DFT results

interstitial H near the interface of HfO2/SiO2 on Si(110), 6.5 Å into the Si from interface 1, the upper (110) face of Si against SiO2, bonded to 2 Si at charge +1, bonded to 1 Si at charge -1 | HISS (remark: one site in one model; shallow levels aren't counted) | equilibrium charge state at EF = E_VBM of Si: 1 e | stable charge state at the Si CBM: -1 e
P on Si's site near the interface of SiO2 on Si(001) (model 3), Si side of interface 1, d = 3.4 Å | HSE (remark: one site in one model; shallow levels aren't counted) | equilibrium charge state at EF = E_VBM of Si: 1 e | stable charge state at the Si CBM: 0.00 e
P_Si–H complex near the Si(001)/Si₄O₅N₂ interface, Si side of interface 1, d = 1.0 Å | HISS (remark: one site in one model; shallow levels aren't counted) | equilibrium charge state at EF = E_VBM of Si: 2 e | stable charge state at the Si CBM: 0.00 e
V_Si + 2 H near the HfO₂/Si(001) interface, top interface HfO₂/Si(001), no. 1, 3.1 Å on the Si side | HSE (remark: one site in one model; shallow levels aren't counted; the passivant doesn't stay bonded at the defect; includes a wider rearrangement of the stack; its rebonding leaves an atom further out short of a bond; its depth differs with its charge) | equilibrium charge state at EF = E_VBM of Si: 4 e | stable charge state at the Si CBM: -1 e
near-interface Si vacancy in Si₂N₂O/Si(001), site with 4 bonded Si neighbours, 9.0 Å into Si from interface 2 | TASK (remark: one site in one model; shallow levels aren't counted; the defect moves or rebonds away from this site; a broken-symmetry spin state) | equilibrium charge state at EF = E_VBM of Si: 0.00 e | stable charge state at the Si CBM: -2 e